Computed values

compound  space group  method  position of the reflectivity dip [nm]  reflectivity at the dip wavelength [%]
La₆SnSb  P4/mmm  DFT (r2SCAN)  450  43